At the optB88-vdW//rev-vdW-DF2 level, the reaction Ta(CH3)Cl2* → TaCl2* + CH3* on Al-terminated Al3Ta(110) (remark: this method puts whole depositions too far uphill) shows a reaction energy (each species adsorbed separately) of 0.12 eV.

At the optB88-vdW//r²SCAN+rVV10 level, the reaction RuO4 → RuO3* + O* at a full inhibitor layer of hexafluoroacetylacetone (enol) (bound by Hhfac → C5HO2F6* + ½ H2; 2.5 per nm²), less one molecule per cell, on Ru(0001) (clean surface) (1.57 nm² surface unit cell) (remark: not checked against measurements; the inhibitors move aside, over an unknown barrier) shows a reaction energy (from the separated reactants to the adsorbed products) of -4.45 eV.

According to rev-vdW-DF2//r²SCAN+rVV10, the reaction [C4H9S]* + Ru(tmm)(CO)3 → [C4H9S]Ru(tmm)(CO)2* + CO (Ru(tmm)(CO)3 = tricarbonyl(trimethylenemethane)ruthenium) at a full inhibitor layer of butanethiol (bound by BuSH + OH* → C4H9S* + H2O; 2.7 per nm²), less one molecule per cell, on amorphous TiO2 surface bearing 4.1 OH groups per nm² (1.46 nm² surface unit cell) (remark: not checked against measurements; one patch of a glass that a learned potential made) has a reaction energy (from the separated reactants to the adsorbed products) of 0.16 eV and a reaction energy (from the separated reactants to the separated products) of 0.32 eV.

At the rev-vdW-DF2 level, the surface reaction SiH3_ads → SiH2_ads + H_ads on single-crystal Cu(111) (remark: not checked against measurements) shows a reaction energy (each species adsorbed separately) of 0.10 eV.

At the RPBE//r²SCAN+rVV10 level, the reaction C2H2(g) → C2H2* (addition to dangling bonds; one C atom bonds to each site) at the two atoms of the upper terrace's last dimer (bare Si and bare Si) on stepped Si(001)-(2×1) with rebonded SB steps, H-terminated except at the reaction site (surface cell area 4.73 nm²) (remark: not checked against measurements) shows a reaction energy (from the separated reactants to the product) of -2.55 eV.

According to optB88-vdW//r²SCAN+rVV10, the reaction [C2H3O2]* + MoOF4 → F* + [C2H3O2]MoOF3 at a full inhibitor layer of acetic acid (bound by AcOH + NH2* → C2H3O2* + NH3; 4.3 per nm²) on a-Si3N4 surface bearing 4.3 NH2 groups and 4.3 NH groups per nm² (1.16 nm² surface unit cell) (remark: not checked against measurements; its edge-sharing tetrahedra may be unusually reactive; one patch of a glass that a learned potential made; the slab has a lower form) has a reaction energy (from the separated reactants to the separated products) of -0.09 eV.

At the optB88-vdW//rev-vdW-DF2 level, the reaction SiH2Cl* → SiH2* + Cl* on Si-terminated C54-TiSi2(111) (remark: not checked against measurements) shows a reaction energy (each species adsorbed separately) of 0.05 eV.

According to rev-vdW-DF2//r²SCAN+rVV10, the reaction EtOH → OEt* + H* (by O-H scission, opening one of the surface's Si-O bonds; EtOH = ethanol) on amorphous SiO2 surface bearing 4.1 OH groups per nm² (1.45 nm² surface unit cell) (remark: not checked against measurements; one patch of a glass that a learned potential made; the slab has a lower form) has a reaction energy (from the separated reactants to the adsorbed products) of -0.71 eV.

At the RPBE//rev-vdW-DF2 level, the surface reaction MoOCl_ads → MoO_ads + Cl_ads on single-crystal Mo(111) (remark: this method puts whole depositions too far uphill) shows a reaction energy (each species adsorbed separately) of -0.01 eV.

According to r²SCAN+rVV10//rev-vdW-DF2, the reaction Co(acac)* + O* → Co* + CH3C(O)2CHC(CH3)O* on Co(0001) (acac: acetylacetonate) (remark: this method puts whole depositions too far uphill) has a reaction energy (each species adsorbed separately) of 0.31 eV.

According to r²SCAN+rVV10, the etch step *Ga + *OH + HI(g) → *Ga-I + H2O(g) (HI turning OH into H2O) on OH/H2O-terminated GaN(0001) (3:1 ratio, one ligand on every top Ga) (surface unit cell of 1.05 nm²) (remark: not checked against measurements; the polar slab has an unscreened field; the surface is metastable, as it has a lower form) has a reaction energy (from the separated reactants to the separated products) of -0.62 eV.

At the rev-vdW-DF2 level, the elementary step SiCl2F* → SiCl2* + F* at the Co/Si-terminated (100) surface of CoSi (remark: not checked against measurements) shows a reaction energy (each species adsorbed separately) of 0.46 eV.

At the r²SCAN+rVV10//rev-vdW-DF2 level, the reaction SiN* → N* + Si* on Si-terminated MnP-type RhSi(011) (axes b < a < c) (remark: not checked against measurements) shows a reaction energy (each species adsorbed separately) of 0.91 eV.

According to rev-vdW-DF2//r²SCAN+rVV10, the reaction MoCl5 → MoCl4* + Cl* at a full inhibitor layer of butanal (bound by butanal → C4H7O* + ½ H2; 5.6 per nm²), less one molecule per cell, on clean (100)-oriented TiN surface (1.78 nm² surface unit cell) (remark: not checked against measurements; a product has no bond to the surface, and might desorb; its electronic state is in doubt) has a reaction energy (from the separated reactants to the adsorbed products) of -1.71 eV.

At the rev-vdW-DF2 on r²SCAN+rVV10 geometries level, the reaction Si-N + HF → Si-F + H-N of one molecule with one Si-N bond in amorphous SiOCN network in which 11% of the atoms are hydrogen (simulation cell Si40O40N18C10H14) (for one typical Si–N bond of length 1.72 Å, Si bound to 2 O and 2 N, departing N bound to 3 Si, Si–N–Si angles of 118° and 118° to this bond) (remark: the same calculation in r2SCAN+rVV10 missed its lab check on reaction energies; the glass is a bond-switching model; the attacked bond doesn't fully break) shows a reaction energy (from the free gas and the empty glass, negative if favourable) of 0.73 eV.

According to r²SCAN+rVV10, the reaction HfI4 → HfI3* + I* on bare cubic TaN(100), distorted (1.54 nm² surface unit cell) (remark: not checked against measurements; a structure isn't fully relaxed; its electronic state is in doubt; the ideal slab's distortion is peculiar to this cell; the product is barely a minimum) has a reaction energy (from the separated reactants to the adsorbed products) of -3.86 eV.

According to RPBE//rev-vdW-DF2, the surface reaction BF2_ads → BF_ads + F_ads on single-crystal Rh(211) (remark: not checked against measurements) has a reaction energy (each species adsorbed separately) of -0.08 eV.

According to HSE06-D3(BJ)//r²SCAN+rVV10, the reaction MoCl5 → MoCl4* + Cl* on amorphous HfO2 with 6.7 OH per nm² (1.19 nm² cell) (remark: not checked against measurements; one patch of a glass that a learned potential made; other bonds change too) has a reaction energy (from the separated reactants to the adsorbed products) of -4.03 eV.

According to rev-vdW-DF2, the elementary step CH2OH* → CHOH* + H* on the Si-terminated (011) surface of PtSi (axes b < a < c) (remark: not checked against measurements) has a reaction energy (each species adsorbed separately) of 0.38 eV.

According to rev-vdW-DF2, the surface reaction (CH3)3CNH2_ads → CH3C(CH2)(CH3)NH2_ads + H_ads on single-crystal W(110) (remark: not checked against measurements) has a reaction energy (each species adsorbed separately) of -0.66 eV.

At the r²SCAN+rVV10//rev-vdW-DF2 level, dissociation of adsorbed CH3C into CH2C* and H* on Si-terminated Mo5Si3(110) (remark: not checked against measurements) shows a reaction energy (each species adsorbed separately) of -0.02 eV.

According to rev-vdW-DF2, the reaction Ti(N(CH3)2)(Cp)* → Ti(N(CH3)2)* + (Cp)* on Al-terminated Al3Ti(110) (remark: this method puts whole depositions too far uphill; the program warned about an electronic state) has a reaction energy (each species adsorbed separately) of 1.56 eV.

At the rev-vdW-DF2 level, Ir(CH2CHCH2)(CO)3* + H* → Ir(CO)3* + CH3CHCH2* on Ir(211) (remark: this method puts whole depositions too far uphill) shows a reaction energy (each species adsorbed separately) of -1.68 eV.

According to optB88-vdW//rev-vdW-DF2, the splitting of SiF2CH3* into CH3* and SiF2* on the tetragonal WSi2(112) surface with silicon as the outermost layer (remark: not checked against measurements) has a reaction energy (each species adsorbed separately) of -0.09 eV.